Compound	Space group	Functional	Result
Rb2NpI4Cl2	C2/m	r²SCAN+rVV10	effective hole mass 14° away from the [101] direction 0.93 mₑ; hole effective mass along [010] 2.4 mₑ; effective hole mass 24° away from the [10−1] direction 2.7 mₑ
Rh2TlLi3O6	C2/m, no. 12	DFT (r2SCAN)	hole band mass in a direction inclined at 2° to [100] 2.7 mₑ; hole effective mass along [010] 3.1 mₑ; mh at 2° to the (001) plane normal 9.9 mₑ
Ti4Tl2O9	C2/m, no. 12	DFT (r2SCAN)	hole effective mass along [010] 1.6 mₑ; hole effective mass at 20° from the normal to the bc plane 15 mₑ; hole band mass in a direction inclined at 20° to [001] 36 mₑ
YTlI4	C2/m, no. 12	r²SCAN+rVV10	hole band mass in a direction inclined at 14° to [001] 0.35 mₑ; hole effective mass along [010] 1.4 mₑ; hole effective mass at 14° from the normal to the bc plane 1.6 mₑ
C2H6Cd3I6N2O2	Pnnm, no. 58	r²SCAN+rVV10	c-axis hole mass mh,c 0.31 mₑ; hole effective mass along [010] 2.3 mₑ
PrV2O9I	Pbcm, no. 57	DFT (r2SCAN)	hole effective mass along [010] 2.7 mₑ; hole effective mass along the a axis 10 mₑ; c-axis hole mass mh,c 12 mₑ
Ba3Bi2Se6	C2/m	r²SCAN+rVV10	hole effective mass along [010] 2.4 mₑ; hole effective mass along the a axis 2.4 mₑ; mh* (⊥ ab plane) 18 mₑ
BiCaO3	R3, no. 146	DFT (r2SCAN)	mh* (ab plane) 2.9 mₑ; c-axis hole mass mh,c 2.1 mₑ
MgCaBr4	P2/m, no. 10	r²SCAN+rVV10	mh* (⊥ ab plane) 0.59 mₑ; hole effective mass along [010] 3.3 mₑ; hole effective mass along the a axis 3.6 mₑ
Mn5Ba6OS15	C2221, no. 20	DFT (r2SCAN)	hole effective mass along the a axis 0.63 mₑ; c-axis hole mass mh,c 3.0 mₑ; hole effective mass along [010] 22 mₑ
SnInNaF6	P42nm, no. 102	DFT (r2SCAN)	mh* (ab plane) 2.1 mₑ; c-axis hole mass mh,c 16 mₑ
SnGe2Se2S	Cmc21, no. 36	r²SCAN+rVV10	hole effective mass along the a axis 0.48 mₑ; c-axis hole mass mh,c 1.1 mₑ; hole effective mass along [010] 1.1 mₑ
VZnMg14O16	P4/mmm, no. 123	r²SCAN+U	c-axis hole mass mh,c 31 mₑ
CaSiO3	P21/c, no. 14	DFT (r2SCAN)	hole effective mass along [010] 3.6 mₑ; c-axis hole mass mh,c 8.6 mₑ
ZnGeAsP	Cc, no. 9	DFT (r2SCAN)	mh at 2° to the (001) plane normal 0.30 mₑ; hole effective mass along [010] 0.38 mₑ; hole band mass in a direction inclined at 2° to [100] 0.40 mₑ
RbAlH2	Pnma	DFT (r2SCAN)	hole effective mass along [010] 0.12 mₑ; c-axis hole mass mh,c 6.1 mₑ; hole effective mass along the a axis 7.3 mₑ
Cs2Mg2InCl7	I4/mmm	r²SCAN+rVV10	mh* (ab plane) 1.3 mₑ
ZrCrF6	I4/mmm, no. 139	r²SCAN+U	mh* (ab plane) 15 mₑ; c-axis hole mass mh,c 1.1 mₑ
C14H18O7	P21, no. 4	r²SCAN+rVV10	hole effective mass along [010] 16 mₑ; hole effective mass along the a axis 23 mₑ
TiCs3F7	P4/mbm, no. 127	DFT (r2SCAN)	mh* (ab plane) 2.3 mₑ
KNa2AlH6	R3	DFT (r2SCAN)	mh* (ab plane) 4.1 mₑ; c-axis hole mass mh,c 2.0 mₑ
Ac2NTeF	I-4m2, no. 119	r²SCAN+rVV10	mh* (ab plane) 0.85 mₑ
TiNa5Cl8	Cmmm, no. 65	r²SCAN+U+rVV10	hole effective mass along [010] 5.8 mₑ; hole effective mass along the a axis 13 mₑ
YCa2NaBr8	P2/m, no. 10	r²SCAN+rVV10	effective mass of holes in the [10−1] direction 2.8 mₑ; effective hole mass 2° away from the [101] direction 8.2 mₑ; hole effective mass along [010] 17 mₑ
CdIn2TiO6	R3	DFT (r2SCAN)	mh* (ab plane) 1.5 mₑ; c-axis hole mass mh,c 2.6 mₑ
NH4Sm(C2O4)(SO4)·H2O	P21/c, no. 14	r²SCAN+rVV10	hole band mass in a direction inclined at 8° to [100] 9.8 mₑ; hole effective mass along [010] 26 mₑ; mh at 8° to the (001) plane normal 49 mₑ
CrAl6Ca4O16	I-4, no. 82	DFT (r2SCAN)	mh* (ab plane) 11 mₑ; c-axis hole mass mh,c 11 mₑ
C28H12F4I2N2	P-1	r²SCAN+rVV10	hole effective mass along the a axis 1.4 mₑ
AgRb3Ge4	Pmmn, no. 59	DFT (r2SCAN)	c-axis hole mass mh,c 0.16 mₑ; hole effective mass along the a axis 1.2 mₑ
ordered Cs0.5Na0.5RuO4	C2/m, no. 12	DFT (r2SCAN)	hole effective mass at 10° from the normal to the bc plane 21 mₑ; hole effective mass along [010] 22 mₑ; hole band mass in a direction inclined at 10° to [001] 49 mₑ
CaHF3	Cmce, no. 64	DFT (r2SCAN)	hole effective mass along the a axis 6.7 mₑ; c-axis hole mass mh,c 9.2 mₑ; hole effective mass along [010] 14 mₑ
Mo2BiAgO8	I-4, no. 82	DFT (r2SCAN)	mh* (ab plane) 8.0 mₑ; c-axis hole mass mh,c 25 mₑ